First-principles data

r²SCAN gives SrF₂ (No. 225) (cubic fluorite, shear plane (111), shear direction [112̄], all other σ_ij = 0) an interatomic distance of the most elongated Sr-F neighbor pair at 0% applied shear strain of 2.507 Å, an interatomic distance of the most elongated Sr-F neighbor pair at 1.4% applied shear strain of 2.514 Å, an interatomic distance of the most elongated Sr-F neighbor pair at 3.5% applied shear strain of 2.527 Å, an interatomic distance of the most elongated Sr-F neighbor pair at 7% applied shear strain of 2.548 Å, an interatomic distance of the most elongated Sr-F neighbor pair at 10.5% applied shear strain of 2.572 Å and an interatomic distance of the most elongated Sr-F neighbor pair at 14% applied shear strain of 2.598 Å.